{"formula": "GB diffusion of Au in fcc Cu, Σ9 (221)[1-10] symmetric tilt boundary", "xc": "DFT-r2SCAN", "remark": "this method missed its lab check", "diffusion barrier of the Au_CuV_Cu pair along [11-4] [eV]": 0.90, "Em(Au_i) along [11-4], interstitial or interstitialcy [eV]": 0.88}